La2Cu2O5 (P42/m)
functional: WC
density of states within about 0.4 eV of the Fermi level: 0.373 states/eV per atom

WIr₂Co (Amm2)
functional: BEEF-vdW
density of states within about 0.4 eV of the Fermi level: 0.658 states/eV per atom
spin polarisation near the Fermi level: 2.11 %
largest spin moment on one atom: 0.706 μB

Sc₃Ru₄Si (P4/mmm), neutral antisite Ru on the Si sublattice (Ru_Si), supercell size: 32 atoms
functional: r²SCAN
density of states within about 0.4 eV of the Fermi level: 0.745 states/eV per atom

La₅Ag₂Sn (I4/mcm), substitutional K on the La site (K_La) (12-fold site), 1 out of 20
functional: r²SCAN
density of states within about 0.4 eV of the Fermi level: 1.152 states/eV per atom

TiPd₂Zn (I4/mmm), substitutional Zr on the Ti site (Zr_Ti), 1 out of 8
functional: HSE06
remark: doubtful: the average over energy may be far from the value at the Fermi level itself, and can even change the other way
density of states within about 0.4 eV of the Fermi level: 0.392 states/eV per atom

CaPt₄Ga₆ (P-6m2)
functional: r2SCAN+rVV10
density of states within about 0.4 eV of the Fermi level: 0.354 states/eV per atom

Zr2Pd2Cu2GaAl (P-4m2)
functional: GGA-PBEsol
density of states within about 0.4 eV of the Fermi level: 0.438 states/eV per atom

Sc₂Ir₃Sn₂ (R3m)
functional: HSE06
density of states within about 0.4 eV of the Fermi level: 0.275 states/eV per atom

TiAgCu4 (F-43m)
functional: vdW-DF-cx
density of states within about 0.4 eV of the Fermi level: 0.598 states/eV per atom

9R-BaRuO3 (R-3m)
functional: HISS
density of states within about 0.4 eV of the Fermi level: 0.281 states/eV per atom

Ta₇MoSi₄ (C2), pair arrangement: intermediate
functional: HSE12s
density of states within about 0.4 eV of the Fermi level: 0.469 states/eV per atom

La₂ZnO₂ (I4/mmm), substitutional S on the O site (S_O), 1 out of 10
functional: SG4
density of states within about 0.4 eV of the Fermi level: 0.523 states/eV per atom